According to binary-encounter-Bethe (BEB) theory on Hartree-Fock orbitals with an ωB97M-V threshold, gaseous ZnH(SiMe3) (name: hydrido(trimethylsilyl)zinc) (remark: not checked against measurements) has a peak total electron-impact ionization cross section of 15.7 Å² and an electron energy at the peak of the ionization cross section of 70 eV.

According to HSE06 on r2SCAN geometries, an In atom (bonded to 5 O; 3.90 Å from the defect) at an O vacancy holding one H (charge -1; as H on metal; the missing O was bonded to 2 In, 1 Ga and 1 Zn; nearest metals In at 1.3 Å, In at 2.1 Å, Ga at 2.3 Å, Zn at 2.7 Å and Ga at 3.4 Å) in amorphous phase of InGaZnO₄ (3 K/ps quench) (remark: such values missed their lab check, which had only other elements; a learned potential made the glass; metals trap two of the electrons, and in HSE06 such forms are almost never as stable as charge +1) has a quadrupole coupling C_Q of ¹¹⁵In of -257 MHz.

At the transition-state theory on rev-vdW-DF2//r2SCAN+rVV10 level, tetrakis(dimethylamido)hafnium adsorbed on amorphous MoO₃ with an OH density of 4.1 nm⁻², as a model of native Mo oxide (slab cell with a surface area of 1.46 nm²) (remark: not checked against measurements; an electron probably moves on adsorption; one patch of a glass that a learned potential made) shows a Arrhenius activation energy of molecular desorption (250 °C) of 1.69 eV, a log10 of the rate constant of molecular desorption in s⁻¹ (150 °C) of 0.3, a log10 of the rate constant of molecular desorption in s⁻¹ (250 °C) of 4.1, a log10 of the rate constant of molecular desorption in s⁻¹ (350 °C) of 6.7 and a log10 of the rate constant of molecular desorption in s⁻¹ (450 °C) of 8.6.

At the LAK on r2SCAN geometries level, an O atom (neighbours Ga at 1.79 Å (which has 3 O), Zn at 1.90 Å (4 O), In at 2.08 Å (6 O); 3.0 Å from the defect) at an O vacancy (charge +1; the missing O was bonded to 1 In, 1 Ga and 2 Zn; nearest metals Ga at 1.8 Å, In at 2.3 Å, Zn at 2.3 Å, Zn at 2.5 Å and Zn at 3.4 Å) in a-InGaZnO (In:Ga:Zn = 4:1:1) (remark: not checked against measurements; a learned potential made the glass; it may ionize in a larger cell; this form is never the stable one in HSE06) shows an isotropic ¹⁷O hyperfine coupling of -52.5 MHz, a principal ¹⁷O hyperfine value (smallest in size) of -43.6 MHz, a principal ¹⁷O hyperfine value (middle in size) of -43.6 MHz and a principal ¹⁷O hyperfine value (largest in size) of -70.2 MHz.

At the r2SCAN+rVV10 level, acetylacetone (enol) adsorbed on Si0.5Ge0.5(100), with OH on each dimer's Si and H on its Ge, on alternate sides of the row (coverage 0.82 per nm², intact) (remark: one random arrangement of the alloy; at best metastable, as a reacted form is lower in r2SCAN+rVV10) shows a deformation energy of the surface of 0.09 eV, a deformation energy of the adsorbate of 0.03 eV, an interaction energy of the deformed adsorbate and surface of -0.99 eV and a nonlocal dispersion term of the adsorption energy of -0.30 eV.

According to HISS, a-Al₂O₃/a-InGa₃Zn₂O₈ interface with a nearby oxygen vacancy (1.1 Å into the amorphous InGa3Zn2O8 from interface 1, total charge 0, reaction: the O vacancy + H2 → 2 H on its cations) (remark: one path at one site in one model; not checked against measurements) has an energy of the initial state relative to the neutral site alone and H2 in the gas of 0.37 eV, an energy of the transition state relative to the neutral site alone and H2 in the gas of 1.15 eV and an energy of the final state relative to the neutral site alone and H2 in the gas of -0.89 eV.

According to r2SCAN+rVV10, an S atom (in F3S; bonded to 3 F, and to Rh of the surface) of reacted SF6 (split into F3S (on Rh) and 3 × F (on Rh)) on clean Rh(111) (adsorbed at a surface density of 1.01 × 10¹⁴ per cm²) (remark: other products may be lower) has a shortest bond length S-F of 1.57 Å, a longest bond length S-F of 1.59 Å, a bond length S-Rh (to the surface) of 2.55 Å and a height above the adsorbate-free surface's top heavy atom of 2.5 Å.

At the r2SCAN+rVV10//rev-vdW-DF2 level, the dissociation of adsorbed SiH₃SiH₂SiH₂ into adsorbed SiH₃SiH₂ and adsorbed SiH₂ on the Ru/Si-terminated (110) surface of CsCl-type RuSi (remark: the same calculation in rev-vdW-DF2 missed its lab check; an adsorbate has partly split; the barrier may be too low, as DFT didn't follow the whole path) shows an activation barrier from the adsorbed reactant of 0.88 eV.

According to RPA@PBEsol//r2SCAN+rVV10, HCl adsorbed on α-cristobalite SiO2(101) with 4.9 Si-CH3 per nm² (coverage 0.61 per nm², intact) (remark: not checked against measurements) has an adsorption energy (negative if bound) of -0.21 eV.

According to harmonic transition-state theory on rev-vdW-DF2, the loss of one H atom from adsorbed HCOOH to the Mo(110) surface, leaving COOH* and H*, at an oxygen precoverage of 10.7 atoms per nm² (lateral cell area: 1.12 nm²) (remark: this method missed its lab check on clean surfaces' barriers; the layer has a lower arrangement that the search missed; the barrier may be far too high, as the path may not begin at the reactant's lowest pose; counts from the reactant's rearranged layer; the top may be too high, as its layer is in a higher form than the reactant's; any barrier to entering the layer is left out) has a log10 of the reaction probability per collision from the gas (300 °C, if the layer doesn't block it) of -0.8.

At the optB86b-vdW on r2SCAN geometries level, solute La atoms in scandium trialuminide (space group Pm-3m) (Δμi ≤ 0 and vacancy E_f ≥ 0 as the only bounds on the rich limits, no limits from other compounds) (remark: the same calculation in r2SCAN missed its lab check) shows an equilibrium activation energy of diffusion by Al vacancies, from its most stable site (Al-rich) of 5.74 eV and an equilibrium activation energy of diffusion by Al vacancies, from its most stable site (Sc-rich) of 2.54 eV.

At the r2SCAN meta-GGA level, Er-doped wurtzite AlN with Er on 25% of cation sites (0 GPa, Al₃₆Er₁₂N₄₈ quasirandom supercell, single configuration) shows a longitudinal sound speed along c at open circuit of 7.49 km/s.

At the LAK ΔSCF on r2SCAN geometries level, a Mo atom (bonded to 14 Mo at 2.71 to 3.17 Å; 4.4 Å into the electrode from the electrode's outer plane) in a stack of Mo/a-Al₂O₃/Mo junction with (110)-oriented electrodes (remark: atoms' shifts narrowly missed their lab check; one small model of the interface; the stack has a lower, rebuilt form) shows a core-level Mo 3d5/2 binding energy (from the Fermi level, calibrated to one measured line) of 228.13 eV and a core-level Mo 3d binding-energy shift (relative to the mean line inside the electrode) of 0.00 eV.

At the DFT-LDA level, monoclinic (P21/c) Hf0.5Zr0.5O2 with uncompensated vacancies on 3.12% of the O sites (clamped to the polar phase's (111) plane at +2% biaxial strain, in its own lowest orientation, one quasi-random Hf16Zr16O62 cell) (remark: not checked against measurements) shows a shortest edge of the pseudocubic cell of 4.897 Å, a middle edge of the pseudocubic cell of 5.045 Å and a longest edge of the pseudocubic cell of 5.279 Å.

At the r2SCAN+rVV10 level, Co single atom on a free-standing 1H-MoSe₂ monolayer with a single O-for-Se substitution in the top Se layer (at its adsorption site for approach from above, sheet supercell of 81 atoms) shows a highest filled level relative to the vacuum (on the atom's side) of -4.32 eV and a lowest empty level relative to the vacuum (on the atom's side) of -4.05 eV.

At the B2GP-PLYP-D3(BJ)//ωB97X-D3(BJ) level, the reaction PtF₅(g) → PtF₄(g) + F(g) (remark: not checked against measurements) shows a bond dissociation energy at 0 K of 1.31 eV.